When Ir5Pd2(0001) in R-3m is calculated with RPBE, the adsorption energy of H by RPBE is -0.22 eV.
We ran RPBE on LiCa2Si3(111) in Fmmm and found that its adsorption energy of H by RPBE is -0.69 eV, its adsorption energy of NH2 by RPBE is -1.14 eV and its adsorption energy of H less that of NH2 by RPBE is 0.45 eV.
When the (001) surface of Ni2Pt in P2/m (slab: large) is calculated with RPBE, the adsorption energy of H by RPBE is -0.18 eV, the adsorption energy of O by RPBE is 1.17 eV and the adsorption energy of H less that of O by RPBE is -1.35 eV.
When the (110) surface of Co2TaAl in Fm-3m is calculated with RPBE, the adsorption energy of H by RPBE is -0.72 eV, the adsorption energy of N by RPBE is -1.57 eV and the adsorption energy of H less that of N by RPBE is 0.84 eV.
When dicobalt phosphide(110) in Fm-3m is calculated with RPBE, the adsorption energy of H by RPBE is -0.49 eV, the adsorption energy of OH by RPBE is -0.51 eV and the adsorption energy of H less that of OH by RPBE is 0.02 eV.
When Hf2Si2AsTe(010) in Pmna (slab: large) is calculated with RPBE, the adsorption energy of H by RPBE is -0.12 eV, the adsorption energy of OH by RPBE is 0.39 eV and the adsorption energy of H less that of OH by RPBE is -0.51 eV.
We ran RPBE on TiGeSi(010) in Cmcm (slab: large) and found that its adsorption energy of H by RPBE is 0.13 eV.
When Mg4Pd5Sb4(0001) in R3m is calculated with RPBE, the adsorption energy of H by RPBE is 0.14 eV.
We ran RPBE on the (110) surface of Ni5Zn2B2As in P4/mbm (slab: large) and found that its adsorption energy of H by RPBE is -0.05 eV, its adsorption energy of CO by RPBE is -0.79 eV and its adsorption energy of H less that of CO by RPBE is 0.74 eV.
When Ba3NiO4(010) in Cmcm (slab: large) is calculated with RPBE, the adsorption energy of H by RPBE is -0.70 eV.
We ran RPBE on Mo5ReAsTe7 in P-1 (slab: large) and found that its adsorption energy of H by RPBE is -0.17 eV, its adsorption energy of Cl by RPBE is -0.65 eV and its adsorption energy of H less that of Cl by RPBE is 0.48 eV.
We ran RPBE on CoNi3Si8(111) in Pm-3m and found that its adsorption energy of H by RPBE is 0.08 eV, its adsorption energy of OH by RPBE is -0.60 eV and its adsorption energy of H less that of OH by RPBE is 0.68 eV.
When Mg2Be17(10-11) in R-3m is calculated with RPBE, the adsorption energy of H by RPBE is -0.57 eV.
When Mg2PtAu(111) in P4/mmm is calculated with RPBE, the adsorption energy of H by RPBE is -0.45 eV, the adsorption energy of CO by RPBE is -1.06 eV and the adsorption energy of H less that of CO by RPBE is 0.61 eV.
We ran RPBE on CaCoPt4AuSn(001) in Pmmn and found that its adsorption energy of H by RPBE is -0.47 eV, its adsorption energy of OH by RPBE is -0.44 eV and its adsorption energy of H less that of OH by RPBE is -0.03 eV.
When the (0001) surface of Ru3Be in P63/mmc (slab: large) is calculated with RPBE, the adsorption energy of H by RPBE is -0.53 eV.
We ran RPBE on Co2NiSn3(001) in Cmmm and found that its adsorption energy of H by RPBE is -0.75 eV.
We ran RPBE on ScTaC2(10-14) in R-3m (slab: large) and found that its adsorption energy of H by RPBE is -0.61 eV.
We ran RPBE on Ga9Ge2BiAs6(010) in Imm2 and found that its adsorption energy of H by RPBE is -0.18 eV, its adsorption energy of OH by RPBE is 0.03 eV and its adsorption energy of H less that of OH by RPBE is -0.21 eV.
We ran RPBE on Cr2GeO6(110) in P42/mnm (slab: large) and found that its adsorption energy of H by RPBE is -1.43 eV.
When Hf3Zr3Os4Cd3(001) in I4mm (slab: large) is calculated with RPBE, the adsorption energy of H by RPBE is 0.41 eV.
We ran RPBE on the (010) surface of Cu3Al2Te5 in Cmc21 and found that its adsorption energy of H by RPBE is 0.56 eV, its adsorption energy of CO by RPBE is -0.51 eV and its adsorption energy of H less that of CO by RPBE is 1.08 eV.
When BiCo2SbS2(001) in P21 is calculated with RPBE, the adsorption energy of H by RPBE is 0.35 eV.
We ran RPBE on Hf5TaC6 in C2/m (slab: large) and found that its adsorption energy of H by RPBE is -0.20 eV.